Computed values

| formula | space group | case | method | result |
|---|---|---|---|---|
| VPd2Ag | P4/mmm | - | HSE06 | electronic density of states near the Fermi level (within about 0.2 eV) 0.587 states/eV per atom; Fermi velocity averaged over the Fermi surface 5.422 10⁵ m/s |
| ZnCuAs | P6₃mc | +1.6% (11-20) biaxial strain | r²SCAN+D4 | electronic density of states near the Fermi level (within about 0.2 eV) 0.058 states/eV per atom |
| WGe | P2₁3 | [111] axis strained uniaxially by -3% | PBEsol | electronic density of states near the Fermi level (within about 0.2 eV) 0.611 states/eV per atom; E(ε) − E(0) 14.46 meV per atom; stress along the uniaxial loading direction (positive for tension) -10.12 GPa |
| RuMoW₂ | Fm-3m | - | r²SCAN+rVV10+SOC | electronic density of states near the Fermi level (within about 0.2 eV) 0.962 states/eV per atom; Fermi velocity averaged over the Fermi surface 3.832 10⁵ m/s |